A neutral In vacancy (V_In) in monoclinic InAl₅Sb₆ [#6] (relative to the pure elements, supercell of 48 atoms) was studied in DFT (PBEsol) (remark: doubtful), where its defect formation energy equals 2.2 eV. Within r2SCAN meta-GGA, Sn substituting for In in ScZr9In2 [P4/mmm] (1 in 4) is found to have a lattice constant a of 4.490 Å, a lattice constant c of 13.53 Å, a mean distance from the doped site to its 12 nearest neighbours of 3.166 Å and a change in volume per atom of -0.048 %. Measurements on undoped Tl2Au4S3 (phase not stated) find a band gap of 1.63 eV (direct). Within r2SCAN meta-GGA, a neutral Tl vacancy (V_Tl) in orthorhombic Tl₂Au₄S₃ [#59] (36-atom host supercell) is found to have a computed widest gap near the Fermi level of 1.451 eV and a computed gap between filled and empty levels of 0.000 eV. Within HSE06 hybrid DFT, Cu substituting for Hg in Cd2HgZnS4 [Pm] (1 in 4) is found to have a computed widest gap near the Fermi level of 0.828 eV, a computed gap between filled and empty levels of 0.828 eV, a net spin moment of the cell of 1 μB and a largest spin moment on one atom of 0.532 μB. A neutral Sb vacancy (V_Sb) (site 2 of 3) in orthorhombic InAl₃PSb₃ [#25] (relative to the pure elements, supercell of 32 atoms) was studied in PET-OMat-S+D3(BJ) (machine-learned potential) (remark: doubtful: the cell, or its vacuum, may be too small for this result), where its defect formation energy equals 2.0 eV. Within r2SCAN meta-GGA, a neutral C vacancy (V_C) (site 2 of 3) in monoclinic Sc₈C₅ [#12] (26-atom host supercell) is found to have a mean outward shift of the defect site's first shell of neighbours of 0.077 Å and a largest shift of a host atom of 0.108 Å. Within r2SCAN meta-GGA, trigonal RaSr₂S₃(112̄0) [#164] (8.7 Å thick) is found to have a computed band gap of 2.6 eV. Within mBEEF, a neutral H vacancy (V_H) in monoclinic HPbOI [#12] (relative to the pure elements, supercell of 32 atoms) (remark: doubtful: it includes the strain energy of another functional's geometry) is found to have a defect formation energy of 2.4 eV. Heusler NbCo₂Al(110) [#225] (4.2 Å thick) was studied in HSE12s, where its net moment equals 0.5 μB per atom. Neutral interstitial N (Nᵢ) in orthorhombic MgRhIn₂ [#63] (24-atom host supercell) was studied in r2SCAN meta-GGA, where its largest shift of a host atom equals 0.217 Å. The (010) surface of LiCdInSe3 [Cm] (10.5 Å film) was studied in r2SCAN+SOC (remark: doubtful: it includes the strain energy of another functional's geometry), where its surface energy equals 0.4 J/m². Within DFT (PBEsol), the (10-10) surface of Mn3Rh2Pt [P-3m1] (7.4 Å film) is found to have a mean distance to the nearest neighbour of 2.511 Å, a distance between the film's outermost nuclei of 6.204 Å and a shortest distance between two atoms of 2.381 Å. rhombohedral potassium trifluorostannate(II) [#148] was studied in r2SCAN meta-GGA, where its mean electron mass equals 1.14 electron masses. Fe2CoSi [I4/mmm] was studied in RPA@PBEsol (remark: doubtful: it includes the strain energy of another functional's geometry), where its energy of mixing from Fe3Si and Co3Si in the Fm-3m structure equals 57.79 meV/atom. trigonal TiNb₂Ru₃(112̄0) [#164] (6.6 Å thick) was studied in r2SCAN+SOC, where its density of states within about 0.2 eV of the Fermi level equals 0.696 states/eV per atom. Within r2SCAN meta-GGA, a Zn dopant on a Cu site (Zn_Cu) in orthorhombic CuInSSe [#24] (substituted fraction x = 1/8) is found to have a substitution energy of 0.2 eV. The (100) surface of VO [P4/nmm] (12.6 Å film) was studied in HISS (remark: doubtful: it includes the strain energy of another functional's geometry), where its surface energy equals -0.2 J/m². Within MACE-MPA-0 (machine-learned potential), tetragonal ordered ZnS₀.₈Te₀.₂(100) [#82] (13.0 Å thick) is found to have a surface energy of 0.8 J/m². Within r2SCAN meta-GGA, a neutral O vacancy (V_O) in tetragonal Sr₃AlO₄H [#140] (relative to the pure elements, supercell of 36 atoms) is found to have a defect formation energy of 6.6 eV. A Sb dopant on a Se site (Sb_Se) in trigonal W₃VS₇Se [#156] (substituted fraction x = 1/4) was studied in r2SCAN meta-GGA (remark: doubtful: the run may have ended in a false, metastable or unconverged electronic or spin state), where its spin polarisation near the Fermi level equals -29.59 % and its net spin moment of the cell equals 4.408 μB. The (110) surface of MnCo4Pd [P2/m] (6.6 Å film) was studied in HSE06 hybrid DFT, where its computed band gap equals 0.0 eV. Within EAM (force field), the (11-20) surface of Co2PdNi4 [R-3m] (3.8 Å film) is found to have a surface energy of 2.0 J/m². tetragonal Cs₂CaCl₂I₂(100) [#139] (10.8 Å thick) was studied in r2SCAN+D4, where its ionization potential equals 5.6 eV. Within PET-OMAD-S (machine-learned potential), monoclinic In₂AlAs₃ [#5] is found to have an energy of formation of -0.3 eV per atom. A (001)-cut slab of Ta₂Pt₄Ni₃ (thickness: approx. 8 Å, indexing: ordered cell, substitution: Ru for outermost Ni) was studied in HSE06 hybrid DFT, where its work function equals 4.4 eV. orthorhombic gallium niobate [#30] was studied in DFT (PBEsol), where its lowest optical phonon at the zone centre (negative if imaginary) equals 120.0 cm⁻¹. Within MACE-MPA-0 (machine-learned potential), tetragonal Ti₂RuPtBi₂ [#122] is found to have a volume of 21 Å³ per atom. Within DFT (PBEsol), tetragonal Sr₄Mg₃Ag [#123] is found to have an energy of formation of -0.1 eV per atom. The (10-10) surface of Ca3ZnAl3Ge2 [P-62m] (6.0 Å film) was studied in HSE06 hybrid DFT (remark: doubtful: it includes the strain energy of another functional's geometry), where its surface energy equals 1.1 J/m². Within r2SCAN+rVV10, the (110) surface of TiNiCuAl [F-43m] (8.3 Å film) is found to have a work function of 4.4 eV. Within mTASK, the (010) surface of ZrTa5C6 [Cmmm] (13.4 Å film) is found to have a work function of 2.7 eV. Neutral interstitial H (Hᵢ) in tetragonal TiTa₅Pt₂ [#115] (relative to the pure elements, supercell of 32 atoms) was studied in MACE-MPA-0 (machine-learned potential), where its defect formation energy equals 0.0 eV.